Simulation summary

SiGeO4 (space group Cmmm), neutral Ge vacancy, under -2.25% of biaxial strain in the (001) plane ({001} on the underlying tetragonal axes), 24-atom cell by rSCAN (remark: doubtful) => net spin moment of the cell 3.982 μB, largest spin moment on one atom 0.462 μB
alpha-quartz beryllium fluoride (space group P3121), neutral vacancy on the Be sublattice (V_Be), 27 atoms per supercell by GGA-PBE => net spin moment of the cell 2 μB, largest spin moment on one atom 0.419 μB
In3AlO6 (space group R3), neutral Al vacancy, 40-atom cell by vdW-DF-C09 => net spin moment of the cell 3 μB, largest spin moment on one atom 0.340 μB
InGaAl2N4 (space group Pm), Hg substituting for Ga, 1 in 4 by SCAN => net spin moment of the cell 1 μB, largest spin moment on one atom 0.320 μB